The (100) surface of GeTe2 (I-42d) was studied in r2SCAN+rVV10, where its surface formation energy equals 0.4 J/m2. The (101) surface of Sr3Mn2O7 (I4/mmm) was studied in DFT-r2SCAN, where its IP equals 4.8 eV. Within r2SCAN+DMFT on the frontier bands at 600 K, paramagnetic, orthorhombic CaVO3 (Pnma) (bands: r2scan, kelvin: 600) is found to have a paramagnetic gap from DMFT on the frontier bands of 0.0 eV. Cu6ZnSi (P-6m2, no. 187) was studied in DFT-r2SCAN, where its formation energy from the elements equals -0.1 eV atom⁻¹. Within HSEsol, CuHg2GaSe4 (I-42m, no. 121) is found to have a formation energy from the elements of -0.5 eV atom⁻¹. The (10-10) surface of Zr2Fe12P7 (P-6) was studied in PET-MAD, where its adsorption energy of intact H2 from a machine-learned potential, with geometries optimized by the same potential equals -1.03 eV. A (1 0 1)-oriented surface of Ag2MgO4 (I4_1/amd, no. 141) was studied in r2SCAN+U+rVV10, where its surface formation energy equals 1.1 J/m2. A (1 0 0)-oriented surface of V3Ni4As4 (Pm, no. 6) was studied in RPBE (remark: on the first side of (100), next to Ni and V), where its dissociative adsorption barrier of gas-phase H2 (RPBE) equals 0.19 eV, its H2 dissociation TS energy (RPBE) equals 0.19 eV and its DFT-RPBE energy of side-by-side H2 dissociation products equals -0.49 eV. MoHg8As7P8 (P1, no. 1) was studied in r2SCAN+rVV10, where its volume equals 24 Å^3/atom. Within G₀W₀@r2SCAN, beta-K2SO4-type dirubidium molybdate (start: r²SCAN) is found to have a minimum over k of Ec(k) − Ev(k) in r2SCAN-based G0W0 of 7.46 eV and a direct QP gap minus fundamental QP gap (G_0W_0 from r2SCAN) of 0.00 eV. scheelite rubidium pertechnetate was studied in derived from HSE06, and from the study of self-trapping (r2SCAN, with the carrier's self-interaction removed), with any spin-orbit correction, where its theoretical conduction band minimum relative to the small hole polaron level, with any spin-orbit correction to Eg equals 2.99 eV. Sr15PbIn16O40 (P1, no. 1) was studied in r2SCANh, where its volume equals 16 Å^3/atom. Within r2SCAN+rVV10, ZrFeP (Pnma, no. 62) is found to have a bulk elastic modulus of 162 GPa. Within B3LYP, Pb7ZnZr8O24 (P1, no. 1) is found to have a magnetization M of 0.0 μB/atom. Within band alignment (HSE06, as a correction to r2SCAN+rVV10), a (0 1 0)-oriented surface of Mg2CdS3 (Cc, no. 9) is found to have a minimum band offset relative to GaAs (HSE06) of 0.34 eV, a hole barrier height Φh from GaAs (HSE06, most stable facet) of 1.85 eV and a HSE06 CBO vs. GaAs at the lowest-energy facet of 0.34 eV. Within DFT-r2SCAN, AgAl2 (Fm-3m, no. 225) is found to have a volume of 18 Å^3/atom.